Calculated properties

rev-vdW-DF2 run on (101)-oriented alpha-cristobalite SiO2 with 4.9 Q3 Si-OH surface sites per nm², band of the N-H stretch of NH bonded to Hf and N (one mode per cell) at the reacting site after the step O-HfCl3* + N2H4 → O-HfCl2(NHNH2)* + HCl (earlier: HfCl4 binds at O-H and loses Cl as HCl), 1.6 nm² cell (remark: not checked against measurements; the product may have lower forms) finished: infrared intensity per cell for polarization perpendicular to the surface = 2.7 km/mol
r²SCAN + Boltzmann transport with a constant relaxation time run on Nb3PbS6 [P6_3/mcm, #193], r2SCAN structure (remark: this method missed its lab check on Hall coefficients for a constant mean free path; so anisotropic that a polycrystal's value can lie far from the mean; numerically unsure, as it hardly conducts in one direction) finished: low-field ordinary Hall constant at 295 K for a field applied along the a direction (positive if hole-like) = 4.98 ×10⁻¹⁰ m³/C, ordinary weak-field Hall coefficient at 295 K with the field along the c axis (negative for electron-like carriers) = 14.7 ×10⁻¹⁰ m³/C, ordinary Hall coefficient R0 in the weak-field limit at 295 K, averaged over directions (negative for electron-like carriers) = 8.23 ×10⁻¹⁰ m³/C
DFT (LDA) run on polar orthorhombic (Pca21) Hf0.5Zr0.5O2 with Y on 6.25% of the cation sites and compensating vacancies on 1.56% of the O sites, (111) film at -1% biaxial strain, one quasi-random Hf15Zr15Y2O63 cell, uniform polarization reversal through the tetragonal structure (remark: not checked against measurements) finished: ΔE between final and initial polarization states, E_final − E_initial, with dopants kept on their original sites = 16.9 meV per formula unit, ferroelectric polarization Ps along c, half of the total reversal 2P_s = 52.8 μC/cm²
HSE06 on r²SCAN geometries run on AlN [P6_3mc, #186], ordered alloy with Y substituting for 1 of 6 Al atoms, wurtzite structure, neutral Al5YN6 cell of symmetry P31m, in tension along [0001], other stresses relaxed (remark: on a coarse k-mesh that may miss the band edges) finished: band gap at the r2SCAN peak stress (highest occupied to lowest unoccupied level, zero if the solute adds carriers) = 3.80 eV
ωB97M-V//ωB97X-D3(BJ) run on the gas-phase dissociation WF3(NH2)⁻ → WF3⁻ + NH2 (remark: not checked against measurements) finished: ΔE of dissociation at 0 K = 3.99 eV
DD-r²SCAN run on cubic diamond (C), substitutional boron impurity next to a substitutional silicon impurity, in its lowest form at each charge finished: relaxation volume of the defect with charge +1, electron chemical potential at the VBM = 10.0 Å^3, relaxation volume in charge state +1 with the Fermi level at the conduction band minimum = 10.9 Å^3, dΔE_f/dε for (001) in-plane biaxial strain (positive in tension), q = +1, εF = 0 at the VBM = -524 meV/%, minimum ∂E_form/∂ε over orientations, uniaxial tension along [110] with lateral relaxation, charge state +1, Fermi level at Ev = -319 meV/%, maximum strain derivative of the defect formation energy over orientations, uniaxial tension along [110], charge state +1, Fermi level at the VBM = -199 meV/%
B2GP-PLYP-D3(BJ)//ωB97X-D3(BJ) run on gas-phase dissociative ionization e⁻ + IrCp(py) → IrCp + pyridine⁺ + 2 e⁻, py: pyridine (remark: not checked against measurements) finished: thermodynamic threshold (T = 0 K) = 13.03 eV
RPBE//rev-vdW-DF2 run on Al(CH3)3* on Rh(111) (remark: the same calculation in rev-vdW-DF2 missed its lab check) finished: adsorption energy E_ads (negative = bound) = -0.86 eV, energy of formation from Al(s), CH4(g) and H2(g) = 1.24 eV
LAK + Boltzmann transport with a constant mean free path run on Rh2CaB2 [Fddd, #70], r2SCAN structure, axes a < b < c (remark: not checked against measurements) finished: relative resistivity change in a transverse magnetic field (orbital effect, averaged over three axes, B times mean free path of 100 T nm) = 2.3 %, relative resistivity change in a transverse magnetic field (orbital effect, averaged over three axes, B times mean free path of 1000 T nm) = 70 %, orbital contribution to the longitudinal magnetoresistance at Bλ = 100 T nm, averaged over x, y and z = 0.68 %, orbital contribution to the longitudinal magnetoresistance at Bλ = 1000 T nm, averaged over x, y and z = 15 %
r²SCAN+rVV10 run on bare wurtzite ZnO(10-10) surface, surface O atom (bonded to 3 Zn, and to Hf of the adsorbate; 0.1 Å below the adsorbate-free surface's top heavy atom) beside the adsorbed product of the step Hf(NMe2)4 → Hf(NMe2)3* + NMe2*, coverage 0.75 per nm² (remark: the product may have lower forms) finished: O-Zn bond length (min) = 1.97 Å, longest O–Zn bond length = 2.06 Å, interatomic distance of the O-Hf bond (substrate to adsorbate) = 2.11 Å
binary-encounter-Bethe (BEB) theory on Hartree-Fock orbitals with an ωB97M-V threshold run on gaseous TaCl4Br, name: bromotetrachlorotantalum (remark: not checked against measurements; Hartree-Fock's electronic state may differ from DFT's) finished: peak electron-impact TICS = 18.9 Å², electron energy at the peak of the ionisation cross section = 72 eV
one-shot HSE06 on r²SCAN+rVV10 orbitals and geometries run on unsupported (111) nanosheet comprising 5 cationic layers of c-ZrO2 (Fm-3m), at +1.5% biaxial strain, bare, held to its symmetry (remark: not checked against measurements; keeps its phase only while its symmetry is held; the k-mesh can miss a band edge) finished: mean ionization potential (IP) of the top and bottom surfaces = 7.75 eV, electron affinity χ (two-surface average) = 2.55 eV, computed band gap Eg (counting any surface states) = 5.19 eV
DFT (r2SCAN) run on amorphous In2O3, O atom (bonded to 3 In at 2.08 to 2.22 Å), defect-free, quenched sample 3 (remark: such values missed their lab check; a learned potential made the glass) finished: ¹⁷O quadrupole coupling C_Q (eQV_zz/h) = 5.42 MHz, electric field gradient asymmetry parameter = 0.47
rev-vdW-DF2//r²SCAN+rVV10 run on amorphous HfO2 with 6.7 OH/nm², reaction GaMe3 → GaMe2* + Me* (GaMe3 = trimethylgallium), 1.19 nm² cell (remark: not checked against measurements; one patch of a glass that a learned potential made) finished: reaction energy to the adsorbed products, relative to the separated reactants = -0.53 eV
HSE06 on r²SCAN geometries run on amorphous oxide of In and Zn in the atomic ratio 1:1, In atom (bonded to 5 O; 3.20 Å from the defect) at an O vacancy holding two H (charge +2; as one H on metal and a hydroxyl; the missing O was bonded to 4 In; nearest metals In at 2.0 Å, In at 2.1 Å, In at 2.4 Å, In at 2.6 Å and In at 3.5 Å) (remark: such values missed their lab check, which had only other elements; a learned potential made the glass) finished: ¹¹⁵In NMR quadrupolar coupling parameter C_Q = 98 MHz
DFT (PBEsol) run on perovskite compound SrTiO3, (001) film clamped to the lattice of SrRuO3, space group Cc, pseudocubic axes a ≤ b (remark: not checked against measurements; functionals disagree on how polar it is; its symmetry isn't settled; omits the quantum motion that keeps real SrTiO3 non-polar) finished: average polar displacement of Ti along a = 0.059 Å, mean Ti polar displacement ⟨ub⟩ = 0.059 Å, mean Ti polar displacement along the c axis = 0.040 Å
RPBE at r²SCAN's lattice run on hafnon (HfSiO4), fluorine-on-oxygen substitution next to a hydrogen interstitial, charge 0, C1 symmetry finished: H–Si bond length at the defect (96-site supercell, single k-point) = 1.466 Å, F–H bond length at the defect (96-site supercell, single k-point) = 2.041 Å
transition-state theory on HSE06-D3(BJ)//r²SCAN+rVV10 run on amorphous TiO2 with 4.1 OH/nm², reaction [C4H10O3P]H* + Hf(NMe2)4 → [C4H10O3P]Hf(NMe2)3* + HNMe2 (Hf(NMe2)4 = tetrakis(dimethylamido)hafnium) at a full inhibitor layer of butylphosphonic acid (bound by BuPO3H2 + OH* → PC4H10O3* + H2O; 3.4 per nm²), less one molecule per cell,, 1.46 nm² cell, gas at 10 Pa (remark: not checked against measurements; an upper limit; one patch of a glass that a learned potential made; the reference layer relaxed to a lower form; with estimated vibrations) finished: log10(net TOF / s⁻¹) at 150 °C, without competing reactions = 4.1, log10(net TOF / s⁻¹) at 250 °C, without competing reactions = 4.1, log10(net TOF / s⁻¹) at 350 °C, without competing reactions = 4.0
transition-state theory on optB88-vdW//r²SCAN+rVV10 run on bare Mo(110), reaction Ru(EtCp)2 → C14H17Ru* + H* (by C-H scission; Ru(EtCp)2 = bis(ethylcyclopentadienyl)ruthenium) at a full inhibitor layer of aniline (bound by aniline → C6H6N* + ½ H2; 2.6 per nm²), 1.54 nm² cell, gas at 10 Pa (remark: not checked against measurements; a product has no bond to the surface, and might desorb; an unconfirmed saddle; other bonds change too; with estimated vibrations) finished: lg(k_rev/s⁻¹), T = 250 °C = -1.6
hybrid DFT (HSE06) run on wz-AlN:Zn,Sn with 12.5% Zn and 12.5% Sn as percentages of all cation sites, stress-free, one quasi-random Al36Zn6Sn6N48 cell (remark: this method missed its lab check) finished: computed band gap Eg (counting any defect levels) = 2.71 eV
optB88-vdW//r²SCAN+rVV10 run on bare Ru(0001), reaction [C4H11O3P]* + Ru(PhEt)(Et-chd) → [C4H11O3P]Ru(PhEt)* + Et-chd (Ru(PhEt)(Et-chd) = (1-ethyl-1,4-cyclohexadiene)(ethylbenzene)ruthenium) at a full inhibitor layer of butylphosphonic acid (bound by BuPO3H2 → PC4H10O3* + ½ H2; 5.7 per nm²), 1.57 nm² cell (remark: not checked against measurements; crowded by its periodic images; from a constrained structure, not a true saddle; its electronic state is in doubt; the reference layer relaxed to a lower form) finished: transition-state energy relative to the adsorbed state = 7.02 eV
RPBE//rev-vdW-DF2 run on C2H4 adlayer on the Ir(211) surface, 1.09 nm² cell (remark: lies above a mixture of thinner and denser layers in rev-vdW-DF2) finished: average adsorption energy per adsorbate at a coverage of 4.6 nm⁻² (negative if bound) = -0.83 eV
LAK on r²SCAN geometries run on InGaZnO4 in a low-density amorphous state at 5.24 g/cm³, O atom (neighbours Ga at 1.85 Å (which has 3 O), In at 2.05 Å (5 O), In at 2.15 Å (5 O); 2.79 Å from the defect) at an O vacancy (charge +1; the missing O was bonded to 1 Ga and 3 Zn; nearest metals Ga at 1.8 Å, Zn at 2.5 Å, Zn at 2.5 Å, Zn at 2.7 Å and Zn at 3.7 Å) (remark: a learned potential made the glass; this form is never the stable one in HSE06) finished: spin-up minus spin-down s-electron count in the atomic PAW sphere = 0.008 electrons, p component of the local spin magnetization in the PAW sphere = 0.071 electrons
DFT (r2SCAN) run on Mo substituting for Rh at the Σ3 (112)[1-10] symmetric tilt grain boundary in CsCl-type RhAl, substituting for Rh 1.4 Å from the boundary plane, one solute atom per 0.87 nm² (remark: not checked against measurements) finished: solute segregation energy, referenced to a substitutional site in bulk RhAl (negative values favour segregation) = 0.19 eV